According to ωB97M-V//ωB97X-D3(BJ), gaseous C4H7 (SMILES [CH]1CCC1) (remark: not checked against measurements) has an adiabatic ionization energy of 6.85 eV. At the r2SCAN with HSE06 band edges level, nickel on the titanium site in anatase TiO₂ (under the most favourable growth conditions for the dopant, Δμ_Ni = -1.38 eV and Δμ_Ti = -7.8 eV relative to the elemental phases) (remark: the defect may not keep this charge in a larger cell; not checked against measurements) shows a formation energy with Fermi level at valence band top (charge +4) of -0.23 eV. At the B2GP-PLYP-D3(BJ)//ωB97X-D3(BJ) level, the gas-phase dissociative ionization e⁻ + InMe(OAc) → In(OAc) + CH3⁺ + 2 e⁻ (remark: not checked against measurements) shows a thermochemical threshold energy at 0 K of 10.40 eV. At the r2SCAN meta-GGA level, an O atom (bonded to 2 In and 1 Ga; 2.73 Å from the defect) at interstitial H (charge -1; as H on metal; nearest metals In at 1.8 Å, Ga at 2.1 Å, In at 2.3 Å, Ga at 3.3 Å and In at 3.4 Å) in amorphous In-Ga oxide (In:Ga = 1:1) (remark: not checked against measurements; a learned potential made the glass; usually not the lowest form at this charge; without the cell's charged background, about 0.2 eV higher per unit of positive charge; with the core hole its sign may differ) shows an initial-state O 1s binding-energy shift (relative to its element's mean in the defect-free film) of -0.30 eV and an initial-state O 1s binding-energy shift (relative to the same atom without the defect) of -0.13 eV.